Simulation summary

- intermetallic Mg6RhPd2 (P-3m1, #164): r2SCAN meta-GGA NN Mg–Rh separation 2.55 Å, NN Mg–Pd separation 2.69 Å
- vanadium technetium oxide (VTc2O8) (C2/m, #12): r²SCAN+rVV10 shifted to the HSE06 gap index of refraction at 589 nm approximately perpendicular to the bc-plane 1.05, refractive index along the b axis at 589 nm 0.77, refractive index at 589 nm at 10° to the c axis 3.19
- AcTcPO (P4/nmm, #129): r2SCAN meta-GGA magnetic moment at the Tc site 0.26 μB
- La2Ta2O7F2 (C2/m, #12): HSE06 hybrid DFT calculated minimum direct energy gap 5.04 eV, calculated band gap including spin-orbit coupling 4.61 eV, calculated lowest direct energy gap with spin–orbit effects 4.97 eV
- ZrV2 (P63/mmc): r2SCAN meta-GGA Zr 4d electron count per atom (filled states) 3.2, band center ε_4d − E_F of occupied Zr states -1.25 eV, V 3d electron count per atom (filled states) 3.9, band center ε_3d − E_F of occupied V states -1.19 eV
- potassium lithium manganese iodide (KLiMnI4) (I-4, #82): r²SCAN+U+rVV10 K 3p electron count per atom (filled states) 6.0, occupied K 3p band center relative to the valence band maximum -12.93 eV, Mn 3d electron count per atom (filled states) 5.3, occupied Mn 3d band center relative to the valence band maximum -3.78 eV, I 5p electron count per atom (filled states) 5.6, occupied I 5p band center relative to the valence band maximum -1.39 eV
- potassium mercury fluoride (KHgF) (P4/nmm, #129): r²SCAN+rVV10 NN K–F separation 2.59 Å, NN Hg–F separation 2.93 Å
- titanium gallium carbide (Ti3GaC) (Pm-3m, #221): r2SCAN meta-GGA (remark: metallic, and in good metals electrons carry most of the heat) Pugh's ratio B/G 1.55, speed of longitudinal sound waves 7.62 km s⁻¹, v_t 4.49 km s⁻¹, average acoustic velocity 4.97 km s⁻¹, T_Debye 611 K, minimum lattice thermal conductivity 1.6 W/m·K
- barium scandium antimonide (Ba3ScSb3) (P2_1/c, #14): r²SCAN+rVV10 Pugh's ratio B/G 2.07, speed of longitudinal sound waves 3.24 km s⁻¹, v_t 1.75 km s⁻¹, average acoustic velocity 1.96 km s⁻¹, T_Debye 170 K, minimum lattice thermal conductivity 0.32 W/m·K
- Sr2InSbTe5 (Cmc2_1, #36): r²SCAN+rVV10 energy spacing of the two uppermost valence bands 0.48 eV
- barium copper magnesium fluoride (BaCuMgF7) (P2_1/c, #14): r2SCAN meta-GGA mean Bader effective charge Q_B of Ba 1.77 e, mean Bader effective charge Q_B of Cu 1.76 e, mean Bader effective charge Q_B of Mg 1.79 e, mean Bader effective charge Q_B of F -0.76 e
- intermetallic BaZnSn3 (I4mm, #107), 119Sn Mössbauer parameters: r2SCAN meta-GGA mean isomer shift δ with respect to CaSnO3 or SnO2 2.32 mm/s
- gold tantalum sulfide (AuTaS3) (Pnma, #62): r²SCAN shifted to the HSE06 gap long-wavelength index of refraction 3.20, ε_∞ 10.3, real part of the complex refractive index at 589 nm 3.23, Δn(λ → ∞) 0.340, optical anisotropy Δn (589 nm) 0.663, direct optical absorption onset E_onset at 1 μm⁻¹ 0.97 eV
- cesium rubidium cobalt hydride (Cs2RbCoH6) (Fm-3m, #225): r2SCAN meta-GGA density of states effective mass for electrons 3.2 mₑ, conduction-band effective DOS at 300 K 1.5e+20 cm⁻³, E_CB2 − E_CB1 0.65 eV, valence band DOS mass 48 mₑ, effective density of states in the valence band at 300 K 8.5e+21 cm⁻³, energy spacing of the two uppermost valence bands 0.00 eV
- KUTiO5 (C2/c): r²SCAN+U E_f -3.19 eV per atom
- C8H7CuIN3 (P-1, #2): r²SCAN+rVV10 principal component of the electric field gradient at the copper site -7.78 ×10²¹ V/m², Cu-site field-gradient asymmetry parameter 0.32, magnitude of e²qQ/h at the Cu site 41.4 MHz, highest pure quadrupole resonance frequency of copper 21.0 MHz, principal component of the electric field gradient at the iodine site -11.9 ×10²¹ V/m², I-site field-gradient asymmetry parameter 0.25